## pristine surface of amorphous InGaZnO4, surface Zn atom (bonded to 3 O, and to O of the adsorbate; 1.6 Å below the adsorbate-free surface's top heavy atom) beside intact adsorbed CoCp(CO)2, 0.86 nm⁻² coverage
r2SCAN+rVV10 results
remark: one small patch, and a learned potential made the glass; a bond of the surface opens
shortest bond length Zn-O: 1.93 Å
longest bond length Zn-O: 2.05 Å
bond length Zn-O (to the adsorbate): 2.02 Å

## (0001) face of wurtzite-structure ZnO after hydroxylation, carrying 5.6 OH bridges per nm², surface Zn atom (bonded to 4 O; 1.3 Å below the adsorbate-free surface's top heavy atom; one of 2 alike) beside the adsorbed product of the step O-H* + AlCl3 → O-AlCl2* + HCl, 0.92 nm⁻² coverage
r2SCAN+rVV10 results
remark: the slab has an unscreened polarization field; the product may have lower forms
shortest bond length Zn-O: 1.96 Å
longest bond length Zn-O: 2.04 Å